First-principles data

| Crystal | Case | Functional | Remark | Desorption energy of the etch product [eV] |
|---|---|---|---|---|
| amorphous Al2O3 with 7.2 F per nm² | reaction Al(HCOO)* + 2 F* → Al vacancy + AlF2(HCOO)(g) at a top Al atom (originally bonded to 2 O and 2 F), 1.11 nm² cell | rev-vdW-DF2//r2SCAN+rVV10 | not checked against measurements; one patch of a glass that a learned potential made; the surface is metastable, as it has a lower form | 2.77 |
| amorphous-phase GaF3 | reaction Ga(hfac)3* → Ga vacancy + Ga(hfac)3(g) at a top Ga atom (originally bonded to 5 F), 1.39 nm² surface cell | RPBE//r2SCAN+rVV10 | not checked against measurements; a state may be metastable; crowded by its periodic images; one site of one small amorphous model | -3.05 |